Computed values

Q: What does r2SCAN give for CrCo3S4 (space group P-43m)?
A: The energy of formation is -0.44 eV per atom.